Computed values

We ran RPBE//rev-vdW-DF2 on the dissociation of adsorbed H2O into adsorbed OH and H on F-precovered Ru(0001) (11.8 F atoms per nm²) (slab area 1.02 × 10⁻¹⁴ cm² per cell) (remark: the barrier may be too high, as the path starts above the reactants' lowest state) and found that its reaction barrier measured from the adsorbed reactant is 2.38 eV, its reverse activation energy relative to the separately adsorbed products is 0.62 eV, its transition-state level on the energy profile, with the gas-phase reactant as zero is 1.56 eV and its E_TS(covered) − E_TS(clean), both relative to the gas phase is 0.84 eV.

We ran optB88-vdW//rev-vdW-DF2 on CH3CH2I* → C2H5* + I* on Cp-precovered Ir(111) (1.9 Cp/nm²) (slab area 1.61 × 10⁻¹⁴ cm² per cell) (remark: the same calculation in rev-vdW-DF2 missed its lab check on clean surfaces' barriers; the layer has a lower arrangement that the search missed; further bonds break past the saddle) and found that its reaction barrier measured from the adsorbed reactant is 0.37 eV and its reverse activation energy relative to the separately adsorbed products is 1.64 eV.

We ran RPBE//rev-vdW-DF2 on the elementary step CHCCO* + * → CHC* + CO* on Rh(100) and found that its reaction barrier measured from the adsorbed reactant is 0.41 eV.

We ran RPBE//rev-vdW-DF2 on the reaction Ru(dmbd)* → Ru(CH3C(CH)C(CH2)CH3)* + H* on Al/Ru-terminated RuAl(110) (dmbd: 2,3-dimethylbutadiene) (remark: the barrier may be too low, as DFT didn't follow the whole path) and found that its reaction barrier measured from the adsorbed reactant is 0.86 eV.

We ran rev-vdW-DF2 on SiH3CH3* → SiH2CH3* + H* over Si-terminated CoSi2(111) in the presence of 5.4 CH3 per nm² (slab area 1.12 × 10⁻¹⁴ cm² per cell) (remark: this method missed its lab check on clean surfaces' barriers; the surface itself rearranges; DFT didn't follow the whole path) and found that its reaction barrier measured from the adsorbed reactant is 0.51 eV, its reverse activation energy relative to the separately adsorbed products is 1.44 eV and its transition-state level on the energy profile, with the gas-phase reactant as zero is 0.17 eV.

We ran RPBE//rev-vdW-DF2 on the reaction Ni(CH2CHCH2)(Cp)* → Ni(Cp)* + CH2CHCH2* on Al/Ni-terminated NiAl(110) precovered with 22.4 Ni per nm² (slab area 0.94 × 10⁻¹⁴ cm² per cell) (remark: the surface itself rearranges; may include the slab's own magnetism; the program warned about an electronic state; an adsorbate's ring lies on the surface, and has nearly left its metal; an adsorbed state may be short-lived; the layer rearranges into a higher form than its reference, and a lower one may exist; only an estimate, as no saddle converged) and found that its reaction barrier measured from the adsorbed reactant is 0.42 eV.

We ran RPBE//rev-vdW-DF2 on the surface reaction SiCl4* → SiCl3* + Cl* on CoSi (100), Co/Si-terminated, carrying 1.9 EtCp per nm² beforehand (slab area 1.56 × 10⁻¹⁴ cm² per cell) (remark: DFT didn't follow the whole path; the reactant is unbound in this method, so this means little) and found that its reaction barrier measured from the adsorbed reactant is 0.75 eV.

We ran optB88-vdW//rev-vdW-DF2 on the reaction Al(N(CH3)2)3* → Al(N(CH3)2)2* + N(CH3)2* on Al-terminated θ-CuAl2(001) precovered with 15.9 Al per nm² (slab area 1.83 × 10⁻¹⁴ cm² per cell) (remark: the same calculation in rev-vdW-DF2 missed its lab check on clean surfaces' barriers; an adsorbed state may be short-lived; the surface itself rearranges) and found that its reaction barrier measured from the adsorbed reactant is 0.73 eV.